Compound & Symmetry & Case & experimental value & Theory & Remark & Result \\
\hline
Rb2SbF5 & Cmcm & (001) surface, 10.2 Å film & - & HSE06 hybrid DFT & - & calculated smallest direct gap 5.397 eV \\
Ta3Co & Pm-3n & Ti substituting for Ta, 1 in 24 & - & r2SCAN meta-GGA & - & density of states within about 0.4 eV of the Fermi level 0.658 states/eV per atom \\
W2Pt4Ni3 & C2/m & - & - & PET-OMat-S (machine-learned potential) & - & bulk modulus 254 GPa \\
PtNiTa5Ti & Pmm2, #25 & - & - & r2SCAN meta-GGA & - & density of states within about 0.4 eV of the Fermi level 0.712 states/eV per atom; shear modulus (Hill average) 109.5 GPa; Young's modulus (Hill average) 281.2 GPa; energy of mixing from TiTa5Pt2 and TiTa5Ni2 in the P-4m2 structure 2.979 meV/atom; Poisson's ratio (Hill average) 0.284; longitudinal speed of sound in a polycrystal 4.894 km/s \\
Ba2ZnNAs & P21/m & - & - & HISS & - & calculated band gap 1.6 eV \\
Bi3Sb3S4Te5 & P1 & - & - & BEEF-vdW & - & calculated smallest direct gap 0.716 eV \\
V2CaO5 & Pmmn, #59 & - & - & r2SCAN meta-GGA & not the ground state & largest spin moment on one atom 1.005 μB \\
SnSbAs2 & R3m, #160 & substitutional Cd impurity at the Sb site (Cd(Sb)), substitution level 1/7 & - & HSE06 hybrid DFT & doubtful: the average over energy may be far from the value at the Fermi level itself, and can even change the other way & density of states within about 0.4 eV of the Fermi level 0.325 states/eV per atom \\
Ga2InAg & P4/mmm, #123 & neutral Ga-on-Ag antisite (Ga(Ag)), 32 atoms/cell & - & r2SCAN meta-GGA & - & mean outward shift of the defect site's first shell of neighbours 0.006 Å; largest shift of a host atom 0.152 Å \\
FeMoV2 & P4/mmm, #123 & - & - & r2SCAN meta-GGA & - & lattice constant a 4.176 Å; lattice constant c 2.965 Å \\
Rh4Mo(110) slab & I4/m, #87 & 12.8 Å thick film & - & r2SCAN meta-GGA & - & surface energy 2.7 J/m2 \\
beta-gallium selenide & - & - & a = 3.75 Å (β) & r2SCAN+D3(BJ) & - & lattice constant a 3.754 Å; lattice constant c 16.06 Å \\
Cd3ZnSe2Te2 & Pm & Al substituting for Cd (site 2 of 3), 1 in 12 & - & HSE06 hybrid DFT & - & substitution energy 1.1 eV \\
NiCu2Al2 & Cm & - & - & MACE-MPA-0 (machine-learned potential) & - & shear modulus (Hill average) 49.17 GPa; Young's modulus (Hill average) 131.2 GPa; Poisson's ratio (Hill average) 0.334; longitudinal speed of sound in a polycrystal 5.568 km/s; transverse speed of sound in a polycrystal 2.778 km/s; elastic Debye temperature 399.9 K \\
Al2InTiN4 & Pm, #6 & - & - & GGA-PBEsol & - & net magnetic moment 0.1 μB/atom \\
In3Ga2P5 & Imm2 & - & - & GGA-PBEsol & - & formation energy -0.3 eV/atom \\
InNiPdY(110) slab & F-43m, #216 & 9.3 Å thick film & - & HSEsol+SOC & - & calculated band gap 0.0 eV \\
Cu3Au-type Ir3Ta(311) slab & - & 5.9 Å thick film & - & DFT-LDA & - & density of states within about 0.2 eV of the Fermi level 1.091 states/eV per atom \\
AuO(110) slab & P21/c, #14 & 14.0 Å thick film & - & HSE06 hybrid DFT & - & electron affinity 6.3 eV \\
IrNiCuS4 & Imma, #74 & neutral Ni-on-Ir antisite (Ni(Ir)), pure-element reservoirs, 28-atom supercell & - & PET-OMat-S (machine-learned potential) & - & formation energy 0.3 eV \\
ZnCa4Sr3(110) slab & P4/mmm, #123 & 11.0 Å thick film & - & DFT-LDA & - & density of states within about 0.2 eV of the Fermi level 1.054 states/eV per atom \\
NiIrScY(110) slab & F-43m, #216 & 9.2 Å thick film & - & HISS & - & density of states within about 0.2 eV of the Fermi level 0.401 states/eV per atom \\
NbCoGe2(100) slab & P4/nmm, #129 & 12.9 Å thick film & - & HSE03 & - & work function 4.4 eV \\
Sn2Pd2La(010) slab & C2/m, #12 & 3.4 Å thick film & - & r2SCAN meta-GGA & - & surface energy 1.3 J/m2 \\